DFT results

Formula  Space group  System  Functional  Result
Nb5Si3  P63/mcm  neutral Nb vacancy (8-fold site), 32-atom cell  PBE  mean outward shift of the defect site's first shell of neighbours -0.088 Å; largest shift of a host atom 0.107 Å
SrLaBi  I4/mmm  -  PET-MAD-S 1.6 (machine-learned potential)  volume 36 Å³/atom
monoclinic zirconium nitride fluoride (ZrNF)  P2_1/c, monoclinic  (001) surface, 7.9 Å thick film  PBEsol  ionization energy 3.0 eV
Hf2SSe2Te  P3m1  -  PBE+D3(BJ)  elastic constant C44 14.41 GPa; Poisson's ratio (Hill average) 0.211